Calculated properties

r2SCAN with a full core hole predicts that an O atom (neighbours In at 2.11 Å (which has 5 O), In at 2.17 Å (5 O), In at 2.20 Å (5 O)) in amorphous mixed oxide of indium, gallium and zinc in the atomic proportions 5:1:6 (no defects, quench #6, broadening = 1 eV, energy calibrated to expt. ZnO peak) (remark: not checked against measurements; a learned potential made the glass) has a X-ray absorption cross-section σ at O K-edge peak 1 of 3 of 1.04 Mb, a maximum cross-section σ$_{max}$ of O K-edge absorption peak 2 of 3 of 0.78 Mb and an O K-edge XANES peak cross-section (peak 3 of 3) of 0.44 Mb.

r2SCAN with a full core hole gives the mean spectrum of 8 random O atoms in amorphous In-Zn oxide (In:Zn = 2:1) (defect-free, quenched sample 7, 1 eV broadening, energy scale calibrated to ZnO's measured peak) (remark: not checked against measurements; a learned potential made the glass) a X-ray absorption cross-section σ at O K-edge peak 1 of 2 of 0.94 Mb and a maximum cross-section σ$_{max}$ of O K-edge absorption peak 2 of 2 of 0.78 Mb.

r2SCAN with half a core hole predicts that an O atom (neighbours Zn at 1.92 Å (which has 4 O), Zn at 1.95 Å (4 O), Zn at 1.96 Å (4 O), In at 2.13 Å (5 O)) in amorphous mixed oxide of indium, gallium and zinc in the atomic proportions 2:1:2 (no defects, quench #5, broadening = 1 eV, energy calibrated to expt. ZnO peak) (remark: not checked against measurements; a learned potential made the glass) has a X-ray absorption cross-section σ at O K-edge peak 1 of 4 of 1.00 Mb, a maximum cross-section σ$_{max}$ of O K-edge absorption peak 2 of 4 of 0.90 Mb, an O K-edge XANES peak cross-section (peak 3 of 4) of 0.87 Mb and a peak absorption cross section σ$_{peak}$ at the oxygen K edge (4th peak out of 4) of 0.68 Mb.

r2SCAN with half a core hole predicts that an O atom (neighbours Ga at 1.79 Å (which has 4 O), Zn at 1.87 Å (4 O), In at 2.15 Å (5 O)) in a-InGaZnO$_{4}$ at a low density of 5.24 g/cm³ (no defects, quench #6, broadening = 1 eV, energy calibrated to expt. ZnO peak) (remark: not checked against measurements; a learned potential made the glass) has a X-ray absorption cross-section σ at O K-edge peak 1 of 2 of 1.16 Mb and a maximum cross-section σ$_{max}$ of O K-edge absorption peak 2 of 2 of 0.59 Mb.

LAK with a full core hole on r2SCAN geometries gives an O atom (neighbours Ga at 1.86 Å (which has 5 O), Ga at 1.89 Å (5 O), In at 2.11 Å (6 O)) in non-crystalline In-Ga oxide of metal composition In:Ga = 1:5 (no defects, quench #4, broadening = 1 eV, energy calibrated to expt. ZnO peak) (remark: not checked against measurements; a learned potential made the glass) a X-ray absorption cross-section σ at O K-edge peak 1 of 2 of 1.16 Mb and a maximum cross-section σ$_{max}$ of O K-edge absorption peak 2 of 2 of 0.93 Mb.

r2SCAN with half a core hole predicts that an O atom (neighbours Ga at 1.81 Å (which has 4 O), Ga at 1.82 Å (4 O), Zn at 2.07 Å (4 O); 3.41 Å from the defect) at an O vacancy (charge 0; the missing O was bonded to 2 Ga and 1 Zn; nearest metals Ga at 1.2 Å, Ga at 1.6 Å, Zn at 2.5 Å, Ga at 3.1 Å and Ga at 3.3 Å) in non-crystalline Ga-Zn oxide of metal composition Ga:Zn = 5:1 (broadening width 1 eV, energies corrected to reproduce the experimental peak in ZnO) (remark: not checked against measurements; a learned potential made the glass) has a X-ray absorption cross-section σ at O K-edge peak 1 of 3 of 1.03 Mb, a maximum cross-section σ$_{max}$ of O K-edge absorption peak 2 of 3 of 0.93 Mb and an O K-edge XANES peak cross-section (peak 3 of 3) of 0.39 Mb.

r2SCAN with half a core hole gives an O atom (neighbours In at 2.11 Å (which has 5 O), In at 2.15 Å (6 O), In at 2.23 Å (4 O), In at 2.38 Å (6 O); 1.89 Å from the defect) at an O vacancy (charge 0; the missing O was bonded to 3 In; nearest metals In at 2.1 Å, In at 2.2 Å, In at 2.8 Å, In at 3.6 Å and In at 3.6 Å) in amorphous mixed oxide of indium, gallium and zinc in the atomic proportions 10:1:1 (broadening width 1 eV, energies corrected to reproduce the experimental peak in ZnO) (remark: not checked against measurements; a learned potential made the glass; it may ionize in a larger cell; includes a lasting rearrangement of the glass) a X-ray absorption cross-section σ at O K-edge peak 1 of 2 of 1.17 Mb and a maximum cross-section σ$_{max}$ of O K-edge absorption peak 2 of 2 of 0.86 Mb.

r2SCAN with half a core hole predicts that an O atom (neighbours Ga at 1.84 Å (which has 4 O), Ga at 1.91 Å (4 O), Ga at 1.94 Å (3 O); 2.43 Å from the defect) at an O vacancy (charge 0; the missing O was bonded to 2 In and 1 Ga; nearest metals Ga at 1.4 Å, In at 2.1 Å, In at 2.5 Å, Ga at 2.9 Å and Ga at 3.3 Å) in non-crystalline In-Ga oxide of metal composition In:Ga = 1:2 (broadening width 1 eV, energies corrected to reproduce the experimental peak in ZnO) (remark: not checked against measurements; a learned potential made the glass) has an O K-edge XAS cross section at the maximum of the sole peak of 1.31 Mb.

LAK with a full core hole on r2SCAN geometries predicts that an O atom (neighbours Ga at 1.79 Å (which has 4 O), Ga at 1.88 Å (4 O), Zn at 1.94 Å (4 O)) in amorphous Ga-Zn oxide (Ga:Zn = 2:1) (defect-free, quenched sample 8, 1 eV broadening, energy scale calibrated to ZnO's measured peak) (remark: not checked against measurements; a learned potential made the glass) has a X-ray absorption cross-section σ at O K-edge peak 1 of 2 of 1.41 Mb and a maximum cross-section σ$_{max}$ of O K-edge absorption peak 2 of 2 of 0.40 Mb.

r2SCAN with half a core hole gives an O atom (neighbours In at 2.04 Å (which has 6 O), In at 2.09 Å (6 O), In at 2.18 Å (5 O)) in non-crystalline In-Ga oxide of metal composition In:Ga = 2:1 (defect-free melt-quenched model 6, after rearrangement to a lower-energy configuration, 1 eV broadening, energies calibrated against the measured peak of ZnO) (remark: not checked against measurements; a learned potential made the glass) a X-ray absorption cross-section σ at O K-edge peak 1 of 2 of 1.32 Mb and a maximum cross-section σ$_{max}$ of O K-edge absorption peak 2 of 2 of 0.87 Mb.

r2SCAN with a full core hole predicts that an O atom (of a hydroxyl; neighbours Ga at 1.89 Å (which has 5 O), Zn at 2.00 Å (4 O); H at 0.976 Å; 0.98 Å from the defect) at interstitial H (charge +1; as a hydroxyl; nearest metals Ga at 2.4 Å, Zn at 2.6 Å, Ga at 2.7 Å, Ga at 3.3 Å and In at 3.4 Å) in amorphous mixed oxide of indium, gallium and zinc in the atomic proportions 1:2:1 (broadening width 1 eV, energies corrected to reproduce the experimental peak in ZnO) (remark: not checked against measurements; a learned potential made the glass) has an O K-edge XAS cross section at the maximum of the sole peak of 1.75 Mb.

LAK with a full core hole on r2SCAN geometries predicts that the mean spectrum of 8 random O atoms in amorphous In$_{2}$O$_{3}$ (no defects, quench #7, broadening = 1 eV, energy calibrated to expt. ZnO peak) (remark: not checked against measurements; a learned potential made the glass) has a X-ray absorption cross-section σ at O K-edge peak 1 of 2 of 0.99 Mb and a maximum cross-section σ$_{max}$ of O K-edge absorption peak 2 of 2 of 0.69 Mb.

LAK with a full core hole on r2SCAN geometries predicts that an O atom (of a hydroxyl; neighbours Zn at 2.00 Å (which has 5 O), Zn at 2.00 Å (4 O), Zn at 2.02 Å (4 O); H at 1.022 Å; 1.02 Å from the defect) at interstitial H (charge +1; as a hydroxyl; nearest metals Zn at 2.4 Å, Zn at 2.4 Å, Zn at 2.4 Å, Zn at 2.5 Å and Zn at 2.5 Å) in amorphous In-Zn oxide (In:Zn = 1:5) (1 eV broadening, energy scale calibrated to ZnO's measured peak) (remark: not checked against measurements; a learned potential made the glass) has an O K-edge XAS cross section at the maximum of the sole peak of 1.38 Mb.